Computed values

Au₁₂InSb₃ (Fmm2) by DFT-HSE06 (remark: doubtful: it includes the strain energy of another functional's geometry) => formation energy 0.0 eV/atom
B2 PdCu (Pm3̄m), Na_Cu, 1 in 16 by DFT-PBEsol (remark: doubtful: the average over energy may be far from the value at the Fermi level itself, and can even change the other way) => density of states within about 0.4 eV of the Fermi level 1.060 states/eV per atom
In3BiTe4 (I4/mmm), neutral Te vacancy (next to 2 Bi and 4 In), 32-atom cell, from the pure elements by DFT-r2SCAN => formation energy 1.3 eV
LaLuTa2O8 (P2), W substituting for Ta (site 2 of 2), 1 in 4 by DFT-r2SCAN => theoretical widest gap near the Fermi level 2.878 eV, theoretical gap between filled and empty levels 0.889 eV
Cr4AuGeC2 (P-6m2), (11-20) surface, 4.3 Å film by DFT-PBEsol => mean distance to the nearest neighbour 2.048 Å, distance between the film's outermost nuclei 2.959 Å, shortest distance between two atoms 1.857 Å
Nb₂Au, thin (100)-oriented layer, about 8 Å thick, with Zr for the outermost Nb by DFT-PBEsol => theoretical band gap 0.0 eV
(110)-oriented W₄Mo₅ surface (I4/mmm), 13.3 Å film by DFT (LDA) => density of states within about 0.2 eV of the Fermi level 0.698 states/eV per atom
Cr2PdTe6 (P-31m) by MACE-MPA-0 (machine-learned potential) (remark: doubtful: it includes the strain energy of another functional's geometry) => formation energy -0.2 eV/atom
(010)-oriented La₃Pt₂Ge₄ surface (C2/m), 4.3 Å film by DFT-r2SCAN => mean distance to the nearest neighbour 2.606 Å, distance between the film's outermost nuclei 2.719 Å, shortest distance between two atoms 2.411 Å
(100)-oriented PdAuAgIn surface (I4̄m2), 4.2 Å film by DFT-HSE06 (remark: doubtful: it includes the strain energy of another functional's geometry) => surface energy 0.9 J/m2
Zr₃Ga₅ (Cmcm), Na_Zr (9-fold site), 1 in 12 by DFT-PBEsol => substitution energy 2.4 eV
CaPdBi, thin (100)-oriented layer, about 11 Å thick (on the ordered crystal's own axes), with Sb for the outermost Bi by DFT-HSE06 => theoretical band gap 0.0 eV
(001)-oriented WCr surface (Imma), 17.0 Å film by HISS+SOC => theoretical band gap 0.0 eV
In₂Pd₄SnSbBi₂ (Cm) by optB88-vdW => density of states within about 0.4 eV of the Fermi level 0.422 states/eV per atom, energy of mixing from InPd2SnBi and InPd2SbBi in the C2/m structure 0.499 meV/atom
Li₂CuAs (P3̄m1), Zn_Li, 1 in 36 by DFT (LDA) (remark: doubtful: it includes the strain energy of another functional's geometry) => substitution energy 1.7 eV
Pd₃Zn₂O₈ (C2/m), Zn_Pd⁰ (site 1 of 2), 26-atom cell by DFT-HSE06 => theoretical widest gap near the Fermi level 1.257 eV, theoretical gap between filled and empty levels 0.319 eV, net spin moment of the cell 2 μB, largest spin moment on one atom 0.593 μB